Crystal  Space group  Theory  Result
SrSnO2  Pmmn  r²SCAN+rVV10  Vzz at the Sr nucleus 7.03 ×10²¹ V/m²; asymmetry parameter of the electric field gradient at Sr 0.22; size of the Sr NMR quadrupolar coupling CQ 51.8 MHz; highest Sr NQR frequency 8.61 MHz; Vzz at the Sn nucleus 41.6 ×10²¹ V/m²; asymmetry parameter of the electric field gradient at Sn 0.62
Zr4BBr6  Pbam  r²SCAN+rVV10  Vzz at the B nucleus -0.25 ×10²¹ V/m²; asymmetry parameter of the electric field gradient at B 0.96; size of the B NMR quadrupolar coupling CQ 0.241 MHz; highest B NQR frequency 0.138 MHz
MgTiW(PO4)3  Cc  r²SCAN+U  Vzz at the Mg nucleus -0.84 ×10²¹ V/m²; asymmetry parameter of the electric field gradient at Mg 0.33; size of the Mg NMR quadrupolar coupling CQ 4.05 MHz; highest Mg NQR frequency 1.19 MHz; Vzz at the Ti nucleus -8.51 ×10²¹ V/m²; asymmetry parameter of the electric field gradient at Ti 0.43
L12 FePd3  Pm-3m  r2SCAN  Vzz at the Fe nucleus 0.00 ×10²¹ V/m²
La5SbTe4  I4/mmm  r²SCAN+rVV10  Vzz at the Sb nucleus -0.66 ×10²¹ V/m²; asymmetry parameter of the electric field gradient at Sb 0.00; size of the Sb NMR quadrupolar coupling CQ 8.62 MHz; highest Sb NQR frequency 2.59 MHz
Pt5TlP  P4/mmm  r2SCAN  Vzz at the Tl nucleus 8.96 ×10²¹ V/m²; asymmetry parameter of the electric field gradient at Tl 0.00; Vzz at the P nucleus 0.62 ×10²¹ V/m²; asymmetry parameter of the electric field gradient at P 0.00
AgBiP2Se6  R-3  r²SCAN+rVV10  Vzz at the Ag nucleus -0.017 ×10²¹ V/m²; asymmetry parameter of the electric field gradient at Ag 0.00; Vzz at the Bi nucleus 0.37 ×10²¹ V/m²; asymmetry parameter of the electric field gradient at Bi 0.00; size of the Bi NMR quadrupolar coupling CQ 3.74 MHz; highest Bi NQR frequency 0.623 MHz
Ca3YAl8  P3m1  r2SCAN  Vzz at the Y nucleus 0.66 ×10²¹ V/m²; asymmetry parameter of the electric field gradient at Y 0.00